{"compound": "single F-for-Si substitution 3.3 Å under the mixed Ni–Si termination of NiSi(010)", "system": "unit cell with b < a < c", "method": "rev-vdW-DF2", "remark": "this method missed its lab check on pure metals; run without spin, though it may be magnetic", "substitution energy (F taken from gaseous HF minus ½ H2, Si returned to solid Si) [eV]": 2.69, "segregation energy (from the like site 5.0 Å deep, negative if this site is favored) [eV]": -0.03}
{"compound": "aqueous cleavage of the Si-O bond of SiF-O at a corner of the cage Si4O6, whose other corners bear H (a cluster model of SiO2) by F⁻", "system": "associative pathway, 3 additional explicit waters, etchant concentration 1 mol/L", "method": "PBE0-D3(BJ)/SMD//B3LYP-D4", "remark": "this method missed its lab check; the change with temperature is unreliable; rough, as its top isn't a saddle", "log10 of the Eyring rate per bond in s⁻¹ (80 °C, 1 mol/L of etchant)": 5.4}
{"compound": "clean Si0.75Ge0.25(001)-2×1", "system": "band of the antisymmetric Si-H stretch of SiH3 bonded to Si (one mode per cell) at the reacting site after the step SiH4(g) → SiH3* + H* (at the two atoms of one dimer (bare Si and bare Si)), simulation cell of 2.4 nm²", "method": "r2SCAN+rVV10", "remark": "not checked against measurements; this method's intensities are noisy on Si and Ge, and weak ones by twofold or more; the product may have lower forms", "infrared intensity (per cell, field normal to the surface) [km/mol]": 1.0}
{"compound": "gas-phase dissociative ionization e⁻ + Ge(SiMe3)Cl3 → GeCl3⁺ + SiMe3 + 2 e⁻", "method": "B2GP-PLYP-D3(BJ)//ωB97X-D3(BJ)", "remark": "not checked against measurements", "thermochemical threshold energy at 0 K [eV]": 11.93}